Computed values

At the HSE06 level, near-interface oxygen vacancy in a-Al2O3/a-InGa3Zn2O8 (0.8 Å into the amorphous InGa3Zn2O8 from interface 2, at a site bonded to 1 Al + 2 Ga) (remark: one site in one model; one charge is only metastable; the glass itself may hold the carrier; a lower structure may be missing; this method missed its lab check) shows a transition level above valence band of amorphous InGa3Zn2O8 (+2/0) of 3.79 eV, a transition level below conduction band of amorphous InGa3Zn2O8 (+2/0) of -0.93 eV, a transition level above valence band of amorphous Al2O3 (+2/0) of 3.41 eV and a transition level below conduction band of amorphous Al2O3 (+2/0) of 2.02 eV.